DFT results

La₄HfZr₂O₁₂ (R3̄, No. 148), -1% uniaxial strain along [11-20] | DFT (PBE) | theoretical smallest direct gap: 4.057 eV
Al₄PAs₂Sb (Pmm2, No. 25), +1% biaxial strain in the (001) plane | r2SCAN meta-GGA | theoretical smallest direct gap: 1.107 eV